orthorhombic ordered Ga0.2Al0.8P (Imm2, orthorhombic) / DFT (r2SCAN) / K/G 1.71 / longitudinal sound velocity 7.71 km/s / shear wave velocity 4.42 km/s / average acoustic velocity 4.91 km/s / Debye temperature θD 535 K / glass limit of κ_lat 1.2 W/(m K)
Ti9Cr4Co (P63/mmc) / DFT (r2SCAN) / V/N 15.7 Å^3/atom
tetragonal Ca2Pd3PtAs4 (P-4m2, tetragonal) / DFT (r2SCAN) / number of 4p electrons per arsenic atom in filled states 3.8 / occupied As 4p band center relative to the Fermi level -3.93 eV
rhombohedral BiZnF6 (R-3, rhombohedral) / DFT (r2SCAN) / number of 2p electrons per fluorine atom in filled states 5.6 / occupied F 2p band center relative to the Fermi level -3.61 eV
cubic Tm3Ni6Al2 (Im-3m, cubic) / DFT (r2SCAN) / DOS at the Fermi level 0.49 per eV per atom
tetragonal Ba5Pd2Ga (I4/mcm, tetragonal) / DFT (r2SCAN) / second-order elastic constant C11 33.6 GPa / second-order elastic constant C12 21.7 GPa / second-order elastic constant C13 15.9 GPa / second-order elastic constant C33 34.9 GPa / second-order elastic constant C44 11.4 GPa / second-order elastic constant C66 9.1 GPa
Eu2Be2SiO7 (P-421m) / DFT (r2SCAN) / average Bader volume of Eu 14.8 Å3 / average Bader volume of Be 1.4 Å3 / average Bader volume of Si 2.7 Å3 / average Bader volume of O 13.8 Å3
trigonal CaCdCoF6 (P-31c, trigonal) / r²SCAN+U / me* (∥ ab) 0.55 mₑ / electron mass parallel to the c-axis 0.56 mₑ